Computed values

Compound & Symmetry & System & Theory & Remark & Result \\
\hline
AlI$_3$* → AlI$_2$* + I* on the Al-terminated Al$_3$Ta(110) surface with 3.6 N(CH$_3$)$_2$/nm² preadsorbed & - & 1.4 nm² cell & r2SCAN+rVV10//rev-vdW-DF2 & the same calculation in rev-vdW-DF2 missed its lab check on clean surfaces' barriers; the layer rearranges into a higher form than its reference, and a lower one may exist; no saddle, and the path may rise further & maximum energy along the proposed reaction path, relative to the gas-phase reactant -0.69 eV \\
slab of Ge(111) whose top-layer atoms are each capped with one H & - & etch step (*Ge)GeH3 + H2O(g) → *GeH + GeH3(OH)(g) (H2O breaking the last Ge-Ge back bond), 1.25 nm² cell & HSE06-D3(BJ)//r2SCAN+rVV10 & r2SCAN+rVV10 missed its lab check on barriers & forward barrier from the adsorbed state 1.65 eV; saddle-point energy relative to the separated-reactant asymptote 1.52 eV; reverse barrier from the adsorbed products 1.13 eV; effective barrier (largest energy rise from an earlier to a later state along the pathway, including desorption) 1.65 eV \\
amorphous SiO2 with 4.1 F per nm² & - & N atom (bonded to 2 C and Hf, and to Si of the surface) of intact adsorbed Hf(NEtMe)4, coverage 0.69 per nm² & PBEsol ΔSCF on r2SCAN+rVV10 geometries & not checked against measurements; one small patch, and a learned potential made the glass; the surface is metastable, as it has a lower form & binding-energy offset of the N 1s photoemission line from that of N bonded to one Hf and 2 C in Hf(NMeEt)4 gas 1.92 eV \\
Si$_{40}$O$_{70}$ model of amorphous SiOₓ with x = 1.75 & - & reaction Si-O + H2 → Si-H + H-O of one molecule with one Si-O bond, at one 1.65 Å bond picked for a low transition state, with the attacked Si bonded to 3 O and 1 Si, and the leaving O to 2 Si at an angle of 135° to the bond & r2SCAN+rVV10 & this method missed its lab check on reaction energies; the glass is a bond-switching model & Gibbs energy of reaction Δ$_r$G (25 °C, all partial pressures 1 bar) 1.16 eV; Gibbs energy of reaction Δ$_r$G (400 °C, all partial pressures 1 bar) 1.63 eV; Gibbs energy of reaction Δ$_r$G (900 °C, all partial pressures 1 bar) 2.27 eV \\
bare m-ZrO$_2$($\bar{1}$11) surface & - & surface Zr atom (bonded to 6 O, and to F of the adsorbate; 1.3 Å below the adsorbate-free surface's top heavy atom) beside reacted SiMe3F (split into C3H9Si (on O) and F (on Zr)), coverage 0.75 per nm² & r2SCAN on r2SCAN+rVV10 geometries & other products may be lower & ground-state QTAIM charge of Zr 2.67 e; Bader atomic charge q(Zr) in the core-hole final state, hole charge counted 2.73 e \\
GaN & - & nearest-neighbor Mn$_{Ga}$–Zn$_{Ga}$ pair, charge 0, spin 3/2, about Cs symmetry, nucleus: Ga with 4 N at 1.94 to 1.95 Å, 3.22 Å from the atom with the most spin, mean of 2 alike & hybrid DFT (HSE06) & - & ⁶⁹Ga quadrupolar coupling constant C$_Q$ 4.46 MHz; asymmetry of the EFG tensor 0.68; net spin within the atom's Voronoi cell 0.012 electrons; PAW-sphere s spin population of the atom 0.003 electrons; p-orbital spin population in the atom's PAW sphere 0.006 electrons; d-orbital spin population in the atom's PAW sphere 0.003 electrons \\
HCOOH* → CHOH* + O* on Ru(0001) precovered with 1.3 cod nm⁻² & - & 1.59 nm² cell, cod: 1,5-cyclooctadiene & harmonic transition-state theory on r2SCAN+rVV10//rev-vdW-DF2 & the same calculation in rev-vdW-DF2 missed its lab check on clean surfaces' barriers; any barrier to entering the layer is left out & base-10 logarithm of the reaction probability per incident gas molecule at 300 °C, if not blocked by the layer -2.3 \\
monoclinic HfO$_2$ & - & nearest-neighbor W$_{Hf}$–V$_{O}$ pair, charge +1, spin 1/2, on the O site with 4 Hf at a mean 2.20 Å, about C1 symmetry, nucleus: W with 6 O at 1.94 to 2.21 Å, part of the defect and with the most spin & r2SCAN on HSE06 geometries & transition-metal guests' couplings missed their lab check; the orbital term is left out, and may be large; the isotropic part lacks core polarization; in a test radical the isotropic part was over 25% off the all-electron value & dipolar hyperfine constant T(¹⁸³W) (A∥ = A$_{iso}$ + 2T) -27.5 MHz \\
polar orthorhombic (Pca21) Hf$_{0.5}$Zr$_{0.5}$O$_2$ with Ga on 3.12% of the cation sites and P on 3.12% of the cation sites & - & stress-free, one quasi-random Hf15Zr15GaPO64 cell, single domain, axis 1 the long one and 3 along the polarization as counted from fluorite & hybrid DFT (HSE06) & not checked against measurements & C11 283 GPa; C22 366 GPa; C33 371 GPa; C23 127 GPa; C13 86 GPa; C12 107 GPa \\
α-Al2O3 & R-3c & Ca on Al's site next to Zr on Al's site, charge +1, spin 1/2, about C1 symmetry, nucleus: O with 4 Al at 1.86 to 1.98 Å, 2.61 Å from the atom with the most spin & DD-PBE0 on HSE06 geometries & - & isotropic part of the ¹⁷O hyperfine tensor -3.27 MHz; ¹⁷O anisotropic HFCC A$_{aniso}$ (A∥ = A$_{iso}$ + 2A_aniso) -3.72 MHz; ¹⁷O quadrupole coupling constant 2.24 MHz; net spin within the atom's Voronoi cell 0.019 electrons \\
hydroxylated wurtzite ZnO(10-10), with 3.0 terminal OH, 3.0 bridging OH and 3.0 H2O per nm² & - & C atom (in C5H7O2; bonded to H and 2 C) of reacted acetylacetone (enol) (split into C5H7O2 (on Zn) and H (on O)), coverage 0.75 per nm² & HSE06 ΔSCF on r2SCAN+rVV10 geometries & other products may be lower & E$_B$(C 1s) (adsorbate-free surface E$_{vac}$ = 0, calibrated to one experimental line) 288.98 eV \\
polar orthorhombic (Pca21) Hf$_{0.5}$Zr$_{0.5}$O$_2$ with La on 6.25% of the cation sites and Ta on 6.25% of the cation sites & - & (001) film at -2% biaxial strain, one quasi-random Hf14Zr14La2Ta2O64 cell, uniform polarization reversal with oxygen crossing the cation planes, through Pbcm & DFT (r2SCAN) & not checked against measurements & ΔE$_{sw}$ (switching barrier) 128.4 meV per formula unit; energy of the polarization-reversed state with respect to the starting state, for a fixed dopant arrangement 0.0 meV per formula unit; spontaneous polarisation along c, taken as half the switched charge 68.1 μC/cm2 \\
homogeneous gas reaction in which NiCl$_2$ oxidatively adds CH$_3$CH$_2$I to afford Ni(C$_2$H$_5$)Cl$_2$I & - & - & r2SCAN-D4//ωB97X-D3(BJ) & the same calculation in ωB97M-V missed its lab check on activation energies; the saddle lies below the product; backside and radical paths weren't searched & enthalpy of activation at 298 K (triplet pathway, from separated reactants) 24.8 kJ mol⁻¹ \\
gas-phase ligand exchange Pt(MeCp)(CH3)3 + SiH(CH3)3 → PtH(MeCp)(CH3)2 + Si(CH3)4 & - & - & ωB97X-D3(BJ) & - & reaction entropy ΔS$_r$ (298 K, 1 bar) -7.1 J/(mol K); zero-point energy difference (products minus reactants) 0.6 kJ mol⁻¹ \\
amorphous InGaZn$_4$O$_7$ capped with amorphous Al$_2$O$_3$ & - & O atom (bonded to 1 Al at 1.91 Å, 1 Zn at 2.05 Å and 2 In at 2.17 to 2.28 Å; 2.5 Å from the defect's centre; 0.5 Å into the amorphous InGaZn4O7 from the interface) at interstitial O (charge -2; 0.6 Å into the amorphous Al2O3 from the interface) in a stack & hybrid DFT (HSE06) & one small model of the interface; includes a wider rearrangement of the stack & net charge on O from ground-state IAO population analysis -0.94 e \\
a-InGaZnO (In:Ga:Zn = 1:2:1) & - & O atom (bonded to 3 In and 1 Zn; 3.30 Å from the defect) at an O vacancy with one H 2.3 Å away (charge -1; as H on metal; the missing O was bonded to 1 In, 2 Ga and 1 Zn; the metals nearest to the vacant site are Ga at 1.6 Å, In at 1.7 Å, Ga at 2.5 Å, Zn at 2.6 Å and In at 3.7 Å) & HSE06 on r2SCAN geometries & such values missed their lab check; a learned potential made the glass; metals trap two of the electrons, and in HSE06 such forms are almost never as stable as charge +1 & C_Q (e²qQ/h) of ¹⁷O -3.55 MHz \\
Cl abstraction from adsorbed SiCl$_3$OCH(CH$_2$N(CH$_3$)$_2$)(CH$_3$), giving SiCl$_2$OCH(CH$_2$N(CH$_3$)$_2$)(CH$_3$)* and Cl*, on Ni/Si-terminated NiSi(010) (axes b < a < c) & - & - & harmonic transition-state theory on optB88-vdW//rev-vdW-DF2 & the same calculation in rev-vdW-DF2 missed its lab check on barriers; the surface itself rearranges; it probably has a faster way to split; DFT didn't follow the whole path & log10 of the forward rate coefficient in s⁻¹ at 200 °C 4.6; log10 of the forward rate coefficient in s⁻¹ at 300 °C 6.0; log10 of the forward rate coefficient in s⁻¹ at 400 °C 6.9; log10 of the reverse rate constant in s⁻¹ at 300 °C, per site at unit coverages -4.7; common logarithm of the reaction probability per molecule striking the surface from the gas at 300 °C -0.7 \\
amorphous In-Ga-Zn oxide (In:Ga:Zn = 2:3:1) & - & O atom (bonded to 2 In and 1 Zn; to 1 In, 2 Ga and 1 Zn without the defect; 2.55 Å from the defect) at an O vacancy (charge +2; the missing O was bonded to 2 Ga and 1 Zn; nearest metals Zn at 2.2 Å, In at 2.5 Å, Ga at 2.7 Å, Ga at 3.0 Å and Zn at 3.2 Å) & DFT (r2SCAN) & such values missed their lab check; a learned potential made the glass & C_Q (e²qQ/h) of ¹⁷O 4.87 MHz; asymmetry η$_Q$ of the quadrupole coupling tensor 0.63 \\
non-crystalline In-Zn oxide of metal composition In:Zn = 1:5 & - & O atom (neighbours Zn at 1.89 Å (which has 4 O), Zn at 1.97 Å (4 O), Zn at 1.98 Å (4 O), Zn at 2.05 Å (4 O)), defect-free, quenched sample 5, 1 eV broadening, energy scale calibrated to ZnO's measured peak & r2SCAN with a full core hole & not checked against measurements; a learned potential made the glass & O K-edge absorption intensity at the top of peak 1 of 2 (as a cross section) 1.15 Mb; peak absorption cross section at the oxygen K edge (2nd peak out of 2) 0.50 Mb \\
AsGa & - & nearest-neighbor Ga$_{As}$–Ga$_{As}$ pair, charge 0, spin 1, about Cs symmetry, nucleus: Ga with 3 As at 2.44 to 2.52 Å and 1 Ga at 2.56 Å, 2.56 Å from the atom with the most spin, mean of 2 alike & hybrid DFT (HSE06) & the ground state is unsure; the isotropic part lacks core polarization & ⁶⁹Ga isotropic hyperfine coupling 21.0 MHz; Ga-69 dipolar hyperfine constant A$_{dip}$ (A∥ = A$_{iso}$ + 2A_dip) 4.02 MHz \\
AlN & - & nearest-neighbor Ca$_{Al}$–Sc$_{Al}$ pair, charge 0, spin 1/2, about C1 symmetry, nucleus: Al with 4 N at 1.85 to 1.93 Å, 1.93 Å from the atom with the most spin & hybrid DFT (HSE06) & the isotropic part lacks core polarization & smallest-magnitude principal value of the ²⁷Al hyperfine tensor -19.0 MHz; intermediate-magnitude principal component of A(²⁷Al) -21.4 MHz; principal ²⁷Al hyperfine coupling of largest magnitude -22.2 MHz \\
bixbyite O$_3$Y$_2$ & - & point defect Mn$_{i}$ & DD-RSH-CAM & a lower state may be missing; less sure for a partly filled d or f shell; the host's gap may be too wide; this method missed its lab check & (+1/0) level relative to the valence band maximum 6.20 eV; (+1/0) level's depth below the conduction band minimum 0.88 eV \\
amorphous Ga-Zn oxide (Ga:Zn = 5:1) & - & Ga atom (bonded to 4 O at 1.84 to 1.87 Å), defect-free, quenched sample 8 & r2SCAN with semicore states & such values missed their lab check; a learned potential made the glass & C_Q(⁷¹Ga) 18.1 MHz \\
Sb$_2$Te$_3$ & - & Te recoil, tetradymite structure, bonded to 3 Sb, 140-atom cell at 0 K, at r2SCAN+rVV10's lattice, kicked along [-1 0.34 0.66 -0.45], 100° from pointing at a bonded neighbour, on a line that passes 1.7 Å from the Te atom 3.5 Å ahead, one trajectory after a recoil of 17.2 eV & DFT (r2SCAN) & not checked against measurements & stored energy of the relaxed damage 2.71 eV \\
Si$_2$Ti & #70 & random distribution of S on the Si sublattice, 2.9 per 100 lattice sites, or 4% of the Si sites & DFT-PBEsol & - & r.m.s. atomic displacement √⟨u²⟩ relative to the lattice sites 0.05 Å; maximum principal strain of any cell against the equal-volume ideal crystal, uncertainty up to 2 percentage points 0.2 % \\
interstitial H near SiO$_2$-covered polar faces of GaN & - & 1.6 Å into the amorphous SiO2 from interface 1, the Ga face, (0001), of GaN against SiO2, bonded to 1 O at charge +1, bonded to 1 Ga at charge -1 & DFT (r2SCAN) & one site in one model; the H stays a proton, with its electrons on the stack's own atoms; the same calculation in HSE06 missed its lab check & U_eff = E(q+1) + E(q−1) − 2E(q) at q = 0 -1.06 eV \\
SiO2 on Si(001) under 1.5% biaxial compression & - & O dangling bond (backed by one Si) (charge -1; 5.4 Å into the amorphous SiO2 from the interface; nearest its centre are O at 0.0 Å, Si at 1.5 Å and O at 2.7 Å) in a stack & PBEsol on HSE06 geometries & atoms' shifts narrowly missed their lab check; one small model of the interface & initial-state shift in the 1s binding energy of one oxygen atom caused by the defect centered 0.0 Å away -4.11 eV; initial-state shift in the 2p binding energy of one silicon atom caused by the defect centered 1.5 Å away -2.52 eV; defect-induced O 1s core-level binding energy shift (initial-state approximation, mean of 2 atoms at 2.7 Å from the defect centre, lower-valued of 2 groups there) -1.47 eV; initial-state O 1s core-electron binding energy shift (ΔCEBE) induced by the defect on one atom lying 2.7 Å from its centre, the higher in value of 2 classes at that radius -1.37 eV; initial-state shift in the 1s binding energy of one oxygen atom caused by the defect centered 3.1 Å away -1.17 eV; change in O 1s binding energy on introducing the defect (initial-state model, single atom, lower in value of 2 kinds of site 3.2 Å from the defect centre) -0.99 eV \\
threefold-coordinated Si defect (bonded to three Si) to which H is added, near the interface of HfSiO$_4$ on (001)-oriented Si & - & 0.6 Å into the Si from interface 2, the lower (001) face of Si against HfSiO4 & hybrid DFT (HSE06) & one site in one model & total spin magnetic moment (q = 0) 0.00 Bohr magnetons \\
α-quartz GeO2 & P3121 & B on Ge's site, net spin 1 μB at charge 0 and 0 μB at charge -1 & hybrid DFT (HSE06) & one vibration describes it poorly; such values missed their lab check & S$_{HR}$ in charge state 0, from the geometry of charge state -1 39; effective harmonic phonon energy of the q = 0 potential energy curve in the 0/-1 configuration coordinate diagram 21 meV; S$_{HR}$ in charge state -1, from the geometry of charge state 0 40; effective harmonic phonon energy of the q = -1 potential energy curve in the 0/-1 configuration coordinate diagram 54 meV; emission FWHM at 0 K for electron capture in charge state 0 0.46 eV \\
HfSiO4 & I41/amd & W on Si's site & r2SCAN with HSE06 band edges & such peaks were too low in GaN & emission maximum assuming radiative electron capture by a center of charge +2 2.59 eV \\
the reaction BH3* → BH2* + H* on Ir(211) precovered with 14.6 F per nm² & - & 1.09 nm² cell & harmonic transition-state theory on r2SCAN+rVV10//rev-vdW-DF2 & the same calculation in rev-vdW-DF2 missed its lab check on clean surfaces' barriers; the layer has a lower arrangement that the search missed; the barrier may be far too high, as the path may not begin at the reactant's lowest pose; the saddle has no imaginary mode on a rigid slab; the layer rearranges into a higher form than its reference, and a lower one may exist; any barrier to entering the layer is left out; the saddle is mainly another motion than the bond's breaking & base-10 logarithm of the reaction probability per incident gas molecule at 300 °C, if not blocked by the layer 0.0 \\
stepped 4H-SiC(0001) surface with bilayer steps, H-terminated except at the reaction site & - & reaction SiH3Cl(g) → SiH3* + Cl* (dissociative adsorption) at two neighbouring atoms of a step's edge (bare C and bare C), 2.62 nm² cell & RPBE//r2SCAN+rVV10 & not checked against measurements & E$_{ads}$ before reaction (negative = bound) 0.15 eV; reaction energy relative to the separated reactants -0.86 eV \\